transition-state theory on PBE0-D3(BJ) on r2SCAN+rVV10 geometries gives one Cl2 molecule in SiO₂ with an amorphous structure (remark: not checked against measurements; a learned potential made the glass; may hold only below about 10^2 Pa; uncertain by an order of magnitude or more; a real film may be far more permeable) a log10 of the permeation coefficient in mol/(m·s·Pa) (low-pressure limit, 25 °C, median of 5 cells) of -38.9.